## carbon interstitial in the subsurface region of tetragonal WSi$_{2}$(112) (Si-terminated), 1.2 C atoms/nm², most stable site up to 2.15 Å deep
RPBE on rescaled rev-vdW-DF2 geometries results
remark: the same calculation in rev-vdW-DF2 missed its lab check on pure metals
absorption energy (C taken from gaseous CH4 minus 2 H2, negative if exothermic): 3.32 eV
energy relative to C on the surface: 0.88 eV